Computed values

In-Ga-Zn oxide (amorphous, 4:2:3 metal atomic ratio), O atom (bonded to 2 In and 1 Ga; 2.57 Å from the defect) at interstitial H (charge -1; as H on metal; nearest metals In at 1.8 Å, Zn at 1.8 Å, Ga at 2.8 Å, In at 2.9 Å and Zn at 3.0 Å)
functional: r2SCAN meta-GGA
remark: not checked against measurements; a learned potential made the glass; usually not the lowest form at this charge; without the cell's charged background, about 0.2 eV higher per unit of positive charge; with the core hole its sign may differ
initial-state O 1s core-level shift (CLS) from the mean O binding energy in the defect-free film: 0.08 eV
change in the atom's initial-state O 1s binding energy on introducing the defect: -0.51 eV

InGaZnO₄ in the amorphous phase, O atom (bonded to 2 In, 1 Ga and 1 Zn; 2.90 Å from the defect) at an O vacancy (charge 0; the missing O was bonded to 2 In and 1 Ga; nearest metals Ga at 1.7 Å, In at 1.9 Å, In at 2.7 Å, In at 3.5 Å and In at 3.6 Å)
functional: r2SCAN meta-GGA
remark: not checked against measurements; a learned potential made the glass; with the core hole its sign may differ
initial-state O 1s core-level shift (CLS) from the mean O binding energy in the defect-free film: -0.06 eV
change in the atom's initial-state O 1s binding energy on introducing the defect: -0.07 eV

In-Ga-Zn oxide (amorphous, 1:1:4 metal atomic ratio), O atom (bonded to 2 In and 2 Zn; 3.02 Å from the defect) at interstitial H (charge -1; as a hydroxyl; nearest metals Zn at 2.4 Å, Zn at 2.4 Å, Ga at 3.1 Å, In at 3.4 Å and Ga at 3.4 Å)
functional: r2SCAN meta-GGA
remark: not checked against measurements; a learned potential made the glass; metals trap two of the electrons, and in HSE06 such forms are almost never as stable as charge +1; without the cell's charged background, about 0.2 eV higher per unit of positive charge; with the core hole its sign may differ
initial-state O 1s core-level shift (CLS) from the mean O binding energy in the defect-free film: -0.35 eV
change in the atom's initial-state O 1s binding energy on introducing the defect: -0.27 eV

amorphous ternary oxide containing indium and gallium in a mole ratio of 1 to 1, O atom (bonded to 3 In; 3.11 Å from the defect) at interstitial H (charge -1; as a hydroxyl; nearest metals Ga at 2.6 Å, In at 2.6 Å, In at 2.6 Å, In at 2.7 Å and In at 3.2 Å)
functional: r2SCAN meta-GGA
remark: not checked against measurements; a learned potential made the glass; it may ionize in a larger cell; metals trap two of the electrons, and in HSE06 such forms are almost never as stable as charge +1; without the cell's charged background, about 0.2 eV higher per unit of positive charge; with the core hole its sign may differ
initial-state O 1s core-level shift (CLS) from the mean O binding energy in the defect-free film: -0.44 eV
change in the atom's initial-state O 1s binding energy on introducing the defect: -0.19 eV